Within PBE0, potassium tetrafluoroiodate(III) (C2/m) is found to have a formation energy of -1.93 eV per atom.
Within r²SCAN, the Lu-Cu-Sn compound LuCuSn (P63mc) is found to have a modulus of rigidity of 61 GPa and an E of 149 GPa.
KLiBe2As2 (P63/mmc) was studied in HSE, where its calculated band gap equals 1.94 eV.
the silver mercury titanium fluoride Ag2HgTiF6 (P-31m) was studied in r2SCAN+U, where its calculated band gap equals 0.56 eV.
Within r2SCAN+rVV10, Cs2TiI4Cl2 (I4/mmm) is found to have a formation energy of -1.61 eV per atom.
Within r2SCANh, BaSn(BO3)2 (R-3) is found to have a magnetization M of 0.00 Bohr magnetons per atom.
Within r²SCAN, the Eu-Ga compound EuGa3 (Pm-3m) is found to have a largest atomic magnetic moment of 6.66 μ_B, a net magnetization of 0.00 T, a magnitude of the spin polarisation P at the Fermi energy of 0.0 % and a lowest energy among non-FM spin configurations, referenced to FM of -30 meV per magnetic atom.
the Eu-Hg-Sn compound EuHgSn (P63mc) was studied in r2SCAN+rVV10, where its density equals 9.68 g/cm3, its E_compound − E_competing phases equals -55 meV atom⁻¹, its crystal binding energy relative to isolated atoms equals 2.89 eV per atom and its D(EF) equals 0.14 per eV per atom.
KAgPo (Pnma) was studied in r2SCAN+rVV10, where its cell volume per atom equals 30.4 Å³/atom.
Within r²SCAN, Cs15Fe2O3 (P321) is found to have a magnetization M of 0.01 Bohr magnetons per atom.
YPS (P21/m) was studied in r²SCAN, where its formation energy equals -1.80 eV per atom.
Within r2SCAN+rVV10, elpasolite K2LiScF6 is found to have a density of 3.10 g/cm3, an E_compound − E_competing phases of -24 meV atom⁻¹ and a crystal binding energy relative to isolated atoms of 4.95 eV per atom.
the yttrium ruthenium silicide YRu2Si2 (I4/mmm) was studied in r²SCAN, where its bulk elastic modulus equals 160 GPa.
the strontium bismuth oxide SrBi2O6 (P-31m) was studied in G0W0 with the Bethe-Salpeter equation (from r2SCAN), where its lowest G₀W₀-BSE excitation energy at Q = 0 equals 2.85 eV and its calculated Eb of the optical-gap exciton equals 0.48 eV.
Co2SiP (Pmn21) was studied in r²SCAN, where its E equals 342 GPa.
Within r²SCAN, the strontium indium germanide SrInGe (P63/mmc) is found to have a formation energy of -0.58 eV per atom.